DFT results

Crystal  Case  Method  Remark  Result
yttrium interstitial in amorphous Ti₃₈B₂₅N₃₇  relaxed from the largest voids, mean over sites  r2SCAN  this method missed its lab check; a learned potential made the glass; other atoms move most in some hops; single hops understate the barrier to diffusion  barrier of the easiest single hop 2.91 eV; solution energy at the easiest hop's saddle (against bulk Y) 1.78 eV
tin interstitial in amorphous Ta₃₉Al₁₄N₄₇  relaxed from the largest voids, mean over sites  PBEsol on r2SCAN geometries  the same calculation in r2SCAN missed its lab check; a learned potential made the glass; single hops understate the barrier to diffusion  barrier of the easiest single hop 2.02 eV; solution energy at the easiest hop's saddle (against bulk Sn) 4.25 eV
an extra Ga atom in amorphous Ru50Zr50  relaxed from the largest voids, mean over sites  r2SCAN  this method missed its lab check; a learned potential made the glass; single hops understate the barrier to diffusion  barrier of the easiest single hop 1.12 eV
vanadium interstitial in amorphous ZrB₂  relaxed from the largest voids, mean over sites  RPBE on r2SCAN geometries  the same calculation in r2SCAN missed its lab check; a learned potential made the glass; other atoms move most in some hops; single hops understate the barrier to diffusion  barrier of the easiest single hop 1.91 eV; solution energy at the easiest hop's saddle (against bulk V) 2.11 eV
beryllium interstitial in amorphous Ta₄N₅  relaxed from the largest voids, mean over sites  PBEsol on r2SCAN geometries  the same calculation in r2SCAN missed its lab check; a learned potential made the glass; single hops understate the barrier to diffusion  barrier of the easiest single hop 1.05 eV
vanadium interstitial in amorphous Ru₃₇Ta₃₇N₂₆  relaxed from the largest voids, mean over sites  r2SCAN  this method missed its lab check; a learned potential made the glass; single hops understate the barrier to diffusion  barrier of the easiest single hop 1.59 eV; solution energy at the easiest hop's saddle (against bulk V) 1.39 eV
vanadium interstitial in amorphous Ta₄₀W₃₅Si₂₅  relaxed from the largest voids, mean over sites  PBEsol on r2SCAN geometries  the same calculation in r2SCAN missed its lab check; a learned potential made the glass; other atoms move most in some hops; the glass settled further at some sites; single hops understate the barrier to diffusion  barrier of the easiest single hop 1.24 eV; solution energy at the easiest hop's saddle (against bulk V) 1.73 eV
bismuth interstitial in amorphous Ir₄₅Ta₅₅  relaxed from the largest voids, mean over sites  RPBE on r2SCAN geometries  the same calculation in r2SCAN missed its lab check; a learned potential made the glass; single hops understate the barrier to diffusion  barrier of the easiest single hop 1.56 eV
an extra Hf atom in amorphous Ta50C25N25  relaxed from the largest voids, mean over sites  PBEsol on r2SCAN geometries  the same calculation in r2SCAN missed its lab check; a learned potential made the glass; some hops end in hardly any well; single hops understate the barrier to diffusion  barrier of the easiest single hop 2.50 eV; solution energy at the easiest hop's saddle (against bulk Hf) 1.07 eV
potassium interstitial in amorphous Ni₆₀Nb₄₀  relaxed from the largest voids, mean over sites  r2SCAN  this method missed its lab check; a learned potential made the glass; single hops understate the barrier to diffusion  barrier of the easiest single hop 1.61 eV
an extra Nb atom in amorphous Ni50Ta50  relaxed from the largest voids, mean over sites  PBEsol on r2SCAN geometries  the same calculation in r2SCAN missed its lab check; a learned potential made the glass; other atoms move most in some hops; single hops understate the barrier to diffusion  barrier of the easiest single hop 1.82 eV
an extra Bi atom in amorphous Ta50Si20N30  relaxed from the largest voids, mean over sites  r2SCAN  this method missed its lab check; a learned potential made the glass; single hops understate the barrier to diffusion  barrier of the easiest single hop 2.61 eV
potassium interstitial in amorphous Ta₃₉Al₁₄N₄₇  relaxed from the largest voids, mean over sites  RPBE on r2SCAN geometries  the same calculation in r2SCAN missed its lab check; a learned potential made the glass; single hops understate the barrier to diffusion  barrier of the easiest single hop 2.59 eV; solution energy at the easiest hop's saddle (against bulk K) 4.96 eV
an extra Zr atom in amorphous TiSi  relaxed from the largest voids, mean over sites  RPBE on r2SCAN geometries  the same calculation in r2SCAN missed its lab check; a learned potential made the glass; single hops understate the barrier to diffusion  barrier of the easiest single hop 2.32 eV; solution energy at the easiest hop's saddle (against bulk Zr) 1.83 eV
tungsten interstitial in amorphous TiB₂  relaxed from the largest voids, mean over sites  r2SCAN  this method missed its lab check; a learned potential made the glass; the glass settled further at some sites; single hops understate the barrier to diffusion  barrier of the easiest single hop 2.57 eV
boron interstitial in amorphous Ti₃₅Al₁₅N₅₀  relaxed from the largest voids, mean over sites  r2SCAN  this method missed its lab check; a learned potential made the glass; the glass settled further at some sites; single hops understate the barrier to diffusion  barrier of the easiest single hop 1.13 eV; solution energy at the easiest hop's saddle (against bulk B) 1.81 eV
vanadium interstitial in amorphous W₃₆Si₁₄N₅₀  relaxed from the largest voids, mean over sites  RPBE on r2SCAN geometries  the same calculation in r2SCAN missed its lab check; a learned potential made the glass; the glass settled further at some sites; single hops understate the barrier to diffusion  barrier of the easiest single hop 1.22 eV; solution energy at the easiest hop's saddle (against bulk V) 0.83 eV
tantalum interstitial in amorphous Mo₂C  relaxed from the largest voids, mean over sites  RPBE on r2SCAN geometries  the same calculation in r2SCAN missed its lab check; a learned potential made the glass; other atoms move most in some hops; some hops don't start from their lowest state; single hops understate the barrier to diffusion  barrier of the easiest single hop 2.10 eV; solution energy at the easiest hop's saddle (against bulk Ta) 2.93 eV
germanium interstitial in amorphous Ru₇₂B₂₈  relaxed from the largest voids, mean over sites  RPBE on r2SCAN geometries  the same calculation in r2SCAN missed its lab check; a learned potential made the glass; some hops end in hardly any well; single hops understate the barrier to diffusion  barrier of the easiest single hop 1.69 eV
potassium interstitial in amorphous Ti₃₅Al₁₅N₅₀  relaxed from the largest voids, mean over sites  PBEsol on r2SCAN geometries  the same calculation in r2SCAN missed its lab check; a learned potential made the glass; single hops understate the barrier to diffusion  barrier of the easiest single hop 1.96 eV; solution energy at the easiest hop's saddle (against bulk K) 3.86 eV
hafnium interstitial in amorphous W₂C  relaxed from the largest voids, mean over sites  RPBE on r2SCAN geometries  the same calculation in r2SCAN missed its lab check; a learned potential made the glass; the glass settled further at some sites; other atoms move most in some hops; single hops understate the barrier to diffusion  barrier of the easiest single hop 3.21 eV
an extra Sb atom in amorphous Ta75Si25  relaxed from the largest voids, mean over sites  PBEsol on r2SCAN geometries  the same calculation in r2SCAN missed its lab check; a learned potential made the glass; other atoms move most in some hops; single hops understate the barrier to diffusion  barrier of the easiest single hop 1.48 eV; solution energy at the easiest hop's saddle (against bulk Sb) 3.26 eV
antimony interstitial in amorphous Ti₄₂Si₈N₅₀  relaxed from the largest voids, mean over sites  PBEsol on r2SCAN geometries  the same calculation in r2SCAN missed its lab check; a learned potential made the glass; the glass settled further at some sites; single hops understate the barrier to diffusion  barrier of the easiest single hop 2.32 eV; solution energy at the easiest hop's saddle (against bulk Sb) 2.43 eV
an extra Ni atom in amorphous Ni50Ta50  relaxed from the largest voids, mean over sites  r2SCAN  this method missed its lab check; a learned potential made the glass; other atoms move most in some hops; single hops understate the barrier to diffusion  barrier of the easiest single hop 1.37 eV
indium interstitial in amorphous Ta₇₅Si₂₅  relaxed from the largest voids, mean over sites  PBEsol on r2SCAN geometries  the same calculation in r2SCAN missed its lab check; a learned potential made the glass; some hops don't start from their lowest state; single hops understate the barrier to diffusion  barrier of the easiest single hop 1.18 eV; solution energy at the easiest hop's saddle (against bulk In) 3.63 eV
sodium interstitial in amorphous MoN  relaxed from the largest voids, mean over sites  RPBE on r2SCAN geometries  the same calculation in r2SCAN missed its lab check; a learned potential made the glass; some hops end in hardly any well; the glass settled further at some sites; single hops understate the barrier to diffusion  barrier of the easiest single hop 1.10 eV; solution energy at the easiest hop's saddle (against bulk Na) 1.55 eV
magnesium interstitial in amorphous MoN  relaxed from the largest voids, mean over sites  PBEsol on r2SCAN geometries  the same calculation in r2SCAN missed its lab check; a learned potential made the glass; the glass settled further at some sites; single hops understate the barrier to diffusion  barrier of the easiest single hop 1.58 eV; solution energy at the easiest hop's saddle (against bulk Mg) 0.56 eV
an extra Sn atom in amorphous Ta40W35Si25  relaxed from the largest voids, mean over sites  PBEsol on r2SCAN geometries  the same calculation in r2SCAN missed its lab check; a learned potential made the glass; single hops understate the barrier to diffusion  barrier of the easiest single hop 1.83 eV
antimony interstitial in amorphous Ta₅₀C₂₅N₂₅  relaxed from the largest voids, mean over sites  r2SCAN  this method missed its lab check; a learned potential made the glass; other atoms move most in some hops; single hops understate the barrier to diffusion  barrier of the easiest single hop 2.39 eV; solution energy at the easiest hop's saddle (against bulk Sb) 4.61 eV